| compound | symmetry | case | method | remark | E_surf [J m-2] |
|---|---|---|---|---|---|
| (100)-oriented SnSi2CGe2 surface | Imm2, #44 | 3.6 Å slab | DFT-PBEsol | - | 0.73 |
| (11-20)-oriented Ge3SSeTe surface | P3m1, #156 | 6.0 Å slab | DFT-r2SCAN | doubtful: it includes the strain energy of another functional's geometry | 0.28 |
| K2NaAlAs2 | Ibam | (010) surface, 22.7 Å film | DFT-PBE | - | 0.16 |
| Ni2GeSi | Pmc21 | (010) surface, 16.9 Å film | optB86b-vdW | doubtful: it includes the strain energy of another functional's geometry | 2.23 |